First-principles data

Compound & System & Method & H–Sb distance (4th to 6th nearest Sb atoms) [Å] & k$_{stretch}$(H–Sb) for the 4th–6th nearest Sb [eV/Å²] \\
\hline
cubic gallium(III) antimonide & H interstitial defect, charge state -1 & DFT (r2SCAN) & 3.15 & 0.8 \\